Formula & Method & Remark & Result \\
\hline
F-43m ZnS(110) on R-3m NaHoS2(10-14) & r²SCAN+rVV10 & - & ideal work of separation (W$_{sep}$) 0.752 J m-2; closest atomic contact across the interface 2.44 Å; interface dipole Δ 1.39 eV \\
monoclinic InTaO$_{4}$(110) with a t-ZrO$_{2}$(100) overlayer & r²SCAN+rVV10 with HSE06 band edges & - & E$_{v}$(ZrO$_{2}$) - E$_{v}$(InTaO$_{4}$) 0.408 eV; E$_{c}$(ZrO$_{2}$) - E$_{c}$(InTaO$_{4}$) 0.742 eV \\
P4/mmm TiAl(101) on Cmc21 Si2N2O(010), fit 2 & r²SCAN+rVV10 & - & closest atomic contact across the interface 1.93 Å; interface dipole Δ -0.155 eV \\
Cmcm ZrSi2(001) on P21/c ZrO2(110) & r²SCAN+rVV10 with HSE06 band edges & this method failed a lab check: a barrier's change between two metals on one substrate & Schottky barrier Φ$_{n}$ 1.38 eV; Schottky barrier Φ$_{p}$ 3.82 eV \\